With RPBE//rev-vdW-DF2, we obtain for the reaction Ru(dmpd)2* → Ru(CH3C(CH)CHC(CH2)CH3)(dmpd)* + H* on Ru(10-15) precovered with 1.2 dmpd per nm² (1.69 nm² cell, dmpd: 2,4-dimethylpentadienyl) (remark: an adsorbed state may be short-lived; the reactant is unbound in this method, so this means little) an activation barrier relative to the adsorbed reactant of 0.26 eV.
Calculations on a Zn atom (bonded to 4 O; 2.52 Å from the defect) at interstitial H (charge +1; as a hydroxyl; nearest metals In at 2.5 Å, Zn at 2.5 Å, Zn at 2.5 Å, Ga at 2.8 Å and Zn at 3.1 Å) in amorphous InGaZnO4 with r2SCAN meta-GGA (remark: not checked against measurements; a learned potential made the glass; without the cell's charged background, about 0.2 eV higher per unit of positive charge; with the core hole its sign may differ) yield an initial-state Zn 1s core-level binding energy shift relative to the Zn average in the defect-free film of 0.53 eV and a ΔEB(Zn 1s, initial state) with respect to the same site in the defect-free cell of 0.41 eV.
Calculations on an O atom (bonded to 1 Ga and 2 Zn; 2.75 Å from the defect) at an O vacancy (charge 0; the missing O was bonded to 2 Ga and 1 Zn; nearest metals Ga at 1.2 Å, Ga at 1.7 Å, Zn at 2.7 Å, Ga at 3.1 Å and Zn at 3.3 Å) in gallium zinc oxide (amorphous, 1 Ga per 1 Zn) with r2SCAN meta-GGA (remark: such values missed their lab check; a learned potential made the glass; the sign means little, as η is near 1) yield a ¹⁷O quadrupolar coupling constant C_Q of 3.60 MHz and an electric field gradient asymmetry parameter of 0.96.
With PBE0-D3(BJ)/SMD//B3LYP-D4, we obtain for the aqueous cleavage of the Si-Si bond of Si(OH)3-Si(GeH3)3 (a cluster model of SiGe) by F⁻ (3 further explicit waters, etchant at 1 mol/L, associative path) (remark: this method missed its lab check) a Δ‡G at 25 °C (greatest increase from the reactants or any preceding local minimum) of 46.5 kJ/mol and a log10 of the Eyring rate constant per bond (s⁻¹) at 25 °C and 1 M etchant of 4.7.
With DLPNO-CCSD(T)/CBS//B3LYP-D4 plus ωB97M-V/SMD solvation, we obtain for the aqueous-phase reaction between SiH3(NH2) and H2O forming SiH2(OH)(NH2) and H2 (in pure water, 1 M undissociated molecules, continuum solvation only) (remark: checked against only a few measurements) a Gibbs free energy of reaction at 25 °C of -80.6 kJ/mol.
With r2SCAN on HSE06 geometries, we obtain for Nb on Hf's site next to a vacancy of O in monoclinic HfO2 [P21/c] (charge -2, spin 1/2, on the O site with 4 Hf at a mean 2.20 Å, about C1 symmetry) a N↑ − N↓ summed over all Hf atoms of 0.02 electrons, a N↑ − N↓ summed over all Nb atoms of 0.77 electrons and a N↑ − N↓ summed over all O atoms of 0.20 electrons.
Calculations on the gas-phase ligand exchange WOF4 + SiCl(CH3)3 → WOClF3 + SiF(CH3)3 with PW6B95-D3(BJ)//ωB97X-D3(BJ) (remark: not checked against measurements) yield an enthalpy of the singlet transition state relative to the separated reactants at 298 K of 51.6 kJ/mol.
With r2SCAN meta-GGA, we obtain for an In atom (bonded to 6 O at 2.10 to 2.28 Å) in a-InGaZnO (In:Ga:Zn = 10:1:1) (sample 6, generated by quenching, no defect introduced) (remark: such values missed their lab check, which had only other elements; a learned potential made the glass; the sign means little, as η is near 1) a ¹¹⁵In NQCC (C_Q) of -180 MHz and an electric field gradient asymmetry parameter of 0.92.
Calculations on Ga on Al's site next to a vacancy of Al in wurtzite AlN [P63mc] (charge 0, spin 3/2, about Cs symmetry) with DD-PBE0 on HSE06 geometries yield a N↑ − N↓ summed over all Al atoms of 0.01 electrons, a N↑ − N↓ summed over all Ga atoms of 0.00 electrons and a N↑ − N↓ summed over all N atoms of 2.99 electrons.
With RPBE on rescaled rev-vdW-DF2 geometries, we obtain for substitutional Nb at the Si site 3.3 Å below the Ni/Si-terminated NiSi(010) surface (lattice parameters b < a < c) (remark: the same calculation in rev-vdW-DF2 missed its lab check on pure metals) a substitutional formation energy E_form (Nb supplied by solid niobium, Si removed to solid silicon) of 1.23 eV and a seg. energy (ref. like site at depth 5.0 Å, negative favors this site) of -0.62 eV.
With r2SCAN+rVV10, we obtain for the reaction SnH2* → Sn* + H2(g) (elimination from an adsorbed fragment; the group's H leaves with one of its own H atoms) bridging the two atoms of one dimer (Ge and Ge) on otherwise clean Ge(001)-2×1 (2.56 nm² cell) (remark: not checked against measurements; the surface rearranged as it relaxed) a barrier height with respect to the start of the path of 0.82 eV and a reverse barrier height with respect to the products in their adsorbed state of 0.81 eV.
With r2SCAN+rVV10, we obtain for RuCp2 on bare RuAl(110) (molecular adsorption, coverage 1.00 nm⁻²) (remark: partly dissociated, with a bond stretched by over 18%; at best metastable, as a reacted form is lower in r2SCAN+rVV10) a deformation energy of the substrate of 0.49 eV, an adsorbate preparation energy of 6.57 eV, an E_int between the deformed adsorbate and surface of -8.91 eV and a nonlocal vdW term of the adsorption energy of -0.99 eV.
With ωB97M-V/C-PCM//B3LYP-D4, we obtain for the aqueous cleavage of the Si-O bond of Si(C(CH3)3)(OH)2-OSiH3 (a cluster model of a low-k film or a silane's monolayer) by water (extra explicit H2O: 3, medium: pure water, mechanism: associative) (remark: this method missed its lab check; the change with temperature is unreliable) a log10 of the per-bond transition state theory rate in s⁻¹ at 80 °C in pure H2O of -7.3 and a log10 of the per-bond transition state theory rate in s⁻¹ at 160 °C in pure H2O of -5.4.
With r2SCAN+rVV10, we obtain for a slab of hexagonal wurtzite Al0.67Sc0.33N(0001) in contact on both sides with the (0001) surface of short-circuited ruthenium electrodes (8 cation planes thick, ordered alloy with zigzag chains of the rarer cation, hcp Ru strained to fit the film, abrupt single-domain model, with 1/3 N removed for each outermost cation at its top interface, polarized toward the top interface) (remark: not checked against measurements; includes any change in the interface's reconstruction) an energy change from the stoichiometric interface (relative to N2 at 0 K, uncorrected) of 2.97 eV per N removed.
Calculations on the reaction Ir(C2H4)(Cp)* → Ir(C2H4)* + (Cp)* on Ir(111) with harmonic transition-state theory on optB88-vdW//rev-vdW-DF2 (remark: the same calculation in rev-vdW-DF2 missed its lab check on barriers; an adsorbate's ring lies on the surface, and has nearly left its metal) yield a log10(k1/s⁻¹), forward step, T = 200 °C of 9.5, a log10(k1/s⁻¹), forward step, T = 300 °C of 10.2 and a log10(k1/s⁻¹), forward step, T = 400 °C of 10.6.
Calculations on Sb occupying Si sites at the coincidence-lattice interface of B20-structured CoSi(001) against N-terminated TiN(111) (most open Si site, solute density 1/1.15 nm⁻², coincidence cell 6:15, twist 0°, ε(TiN) = 1.5%, -2.4%) with r2SCAN meta-GGA (remark: not checked against measurements; an idealized interface, with no sites tried inside the TiN; r2SCAN probably overstates its magnetism; may not be fully relaxed; the host has moments that may be an artifact; the interface was relaxed in a higher electronic state) yield an E_seg relative to a substitutional site in bulk CoSi (negative if bound) of -1.40 eV.